Calculated properties

Formula & Space group & Case & Method & Remark & Result & measured \\
\hline
Ta$_5$W & Cmmm, No. 65 & - & DFT-r2SCAN & - & length of lattice vector a 4.635 Å; b lattice parameter 13.99 Å; unit-cell parameter c 3.265 Å & - \\
SrCu$_3$O$_4$ & Pm$\bar{3}$n, No. 223 & neutral F in an interstitial position, 32-atom cell, chemical potentials of the pure elements & DFT-HSE06 & doubtful: it includes the strain energy of another functional's geometry & E$_{form}$ 0.02 eV & - \\
CsLiCd$_3$O$_4$ & Cm, No. 8 & neutral missing Cd atom (site 3 of 3), 27 atoms/cell & HISS & - & calculated largest gap near E$_F$ 1.655 eV; calculated energy gap between occupied and unoccupied states 0.121 eV; net spin magnetization integrated over the cell 2 Bohr magnetons; maximum spin magnetic moment on a single atom 0.484 Bohr magnetons & - \\
RbB$_2$NbO$_6$ & Pmn2$_1$, No. 31 & substitutional Mo on the Nb site, 1-in-4 replacement & DFT-PBEsol & doubtful: two programs disagree under PBEsol & maximum spin magnetic moment on a single atom 0.793 Bohr magnetons & - \\
SrCo$_3$Ge$_2$ & P6/mmm, No. 191 & - & TM & - & electronic density of states near the Fermi level (within about 0.4 eV) 0.834 states/eV per atom & - \\
PtSeTe & P2$_1$/m, No. 11 & (010) surface, t$_{film}$ = 3.9 Å & DFT-r2SCAN & - & WF 4.34 eV & - \\
Zr$_4$C$_2$NO & R$\bar{3}$m, No. 166 & neutral H in an interstitial position, 32-atom cell, chemical potentials of the pure elements & DFT-HSE06 & doubtful: it includes the strain energy of another functional's geometry & E$_{form}$ 0.54 eV & - \\
Co$_2$VSiGe & Cmcm, No. 63 & - & r²SCAN+rVV10 & doubtful: it includes the strain energy of another functional's geometry & mixing enthalpy with respect to I4/mmm Co$_2$VSi$_2$ and I4/mmm Co$_2$VGe$_2$ 0.856 meV/atom & - \\
TaWSe$_4$ & Pmma, No. 51 & sheet, layer number N = 1 & r²SCAN+rVV10 & - & cleavage energy E$_{cl}$ 0.39 J/m² & - \\
SrPdF$_6$ & R$\bar{3}$, No. 148 & substitutional O on the F site, 1-in-24 replacement & DFT-PBEsol & doubtful & maximum spin magnetic moment on a single atom 0.681 Bohr magnetons & - \\
hafnium dioxide & Pbcn, No. 60 & - & HSEsol+SOC & - & calculated energy band gap 6.30 eV & HfO2 (monoclinic, P21/c): band gap 5.7 eV \\
MoRu$_2$Al & - & (110) film, approx. thickness 8 Å, Pt instead of the outermost Ru & DFT-HSE06 & - & WF 4.78 eV & - \\